HISS run on Fe2Pt [Cmmm], on the lattice of Fe2Co finished: magnetic moment per atom = 2.2 μ_B/atom
DFT-PBEsol run on EuSrSb2As2 [Pm] finished: magnetic moment per atom = 1.1 μ_B/atom
hybrid DFT (HSE06) run on CrTiSi2C4 [P3m1] finished: magnetic moment per atom = 0.2 μ_B/atom
HSEsol run on manganous oxide [Cmc2_1] (remark: doubtful: it relaxed to a cell whose proportions differ from the given one's by over 8%) finished: magnetic moment per atom = 0.0 μ_B/atom
DFT-PBEsol run on BaNiZnF6 [P312] finished: magnetic moment per atom = 0.2 μ_B/atom
DFT (LDA) run on Sr2MnO2Cl2 [I4/mmm], uniaxial strain ε = -1.6% along [001] finished: magnetic moment per atom = 0.6 μ_B/atom
DFT (LDA) run on CaInCrF6 [P312] finished: magnetic moment per atom = 0.3 μ_B/atom
hybrid DFT (HSE06) run on NiGaO3 [P6_3/mmc], +0.5% equibiaxial strain in (11-20) finished: magnetic moment per atom = 0.2 μ_B/atom